formula; space group; case; method; remark; result
PdNi8CuSn2; P3m1, no. 156; -; AM05; -; electronic density of states near the Fermi level (within about 0.4 eV) 1.254 states/eV per atom
C26H26S2; P-1; at 3 GPa; optB88-vdW; doubtful; hole effective mass mh* harmonically averaged over directions 1.288 mₑ